Computed values

Q: What does DFT (PBEsol) give for FePtB2 [Pmc21]?
A: The V/N is 9.1 Å³ per atom.

Task: estimate the PBE+D3(BJ) result for TaSeS [R3m] (superlattice with 4/4 periodicity).
Answer: V/N 19.7 Å³ per atom